DFT results

orthorhombic cesium copper tribromide in No. 20 | r2SCAN+rVV10 | K_0 18 GPa
hexagonal Zr4GaC2As in No. 187 | DFT (r2SCAN) | K_0 148 GPa
Ba3PdTe2O9 in P-3m1 | DFT (r2SCAN) | K_0 125 GPa
monoclinic C6H6S6 in No. 14 | r2SCAN+rVV10 | K_0 14 GPa
Ca2Ag2In3 in C2/m | DFT (r2SCAN) | K_0 53 GPa
monoclinic YSbAs2 in No. 6 | r2SCAN+rVV10 | K_0 61 GPa
hexagonal Sr2Cu3Al6 in No. 189 | DFT (r2SCAN) | K_0 66 GPa
triclinic zirconium dichloride in No. 2 | r2SCAN+rVV10 | K_0 33 GPa
hexagonal ErPtSn in No. 189 | DFT (r2SCAN) | K_0 124 GPa
Y6C3Te2 in C2/m | DFT (r2SCAN) | K_0 77 GPa
orthorhombic Sc3TaN4 in No. 65 | DFT (r2SCAN) | K_0 248 GPa
monoclinic CrTiVS4 in No. 8 | DFT (r2SCAN) | K_0 77 GPa